Calculated properties

- low-density amorphous InGaZnO4 (5.53 g/cm³), O atom (bonded to 3 In and 1 Zn; 3.19 Å from the defect) at interstitial H (charge -1; as a hydroxyl; nearest metals Zn at 2.4 Å, In at 2.5 Å, In at 2.5 Å, In at 2.6 Å and Ga at 2.9 Å): HSE06 on r2SCAN geometries (remark: such values missed their lab check; a learned potential made the glass; it may ionize in a larger cell; metals trap two of the electrons, and in HSE06 such forms are almost never as stable as charge +1) C_Q(¹⁷O) -2.74 MHz